Within HSE06 on r2SCAN+rVV10 geometries, HfS2:Br (space group P-3m1) with Br substituting 5.56% of S, [Br_S] = 1.7×10²¹ cm⁻³ (layered bulk, neutral dopants in a periodic supercell, undoped r2SCAN+rVV10 lattice parameters, without SOC) (remark: not checked against measurements) is found to have a no. of mobile electrons per dopant atom of 1 and a calculated forbidden energy gap of the dopant-free host of 1.851 eV. Within HSE06 on r2SCAN geometries, bulk ZnO (P63mc) in which titanium occupies 6.25% of the zinc positions (impurity density 2.6×10²¹ cm⁻³) (neutral dopant array, unrelaxed cell (undoped r2SCAN lattice), site symmetry m, SOC off) (remark: not checked against measurements; another form is close in energy, and other methods may prefer it; one dopant per cell can't show mixed charge states) is found to have a no. of mobile electrons per dopant atom of 1. Ce_Ga-substituted α-Ga2O3 (R-3c) at an Ce fraction of 1.56% on the Ga site, 6.5×10²⁰ cm⁻³ (periodically doped with neutral impurities, r2SCAN cell parameters from before doping, excluding SOC) was studied in DFT (r2SCAN) (remark: not checked against measurements; one dopant per cell can't show mixed charge states; dopant states pin the Fermi level, so the carrier count is an estimate), where its no. of mobile electrons per dopant atom equals 0.25.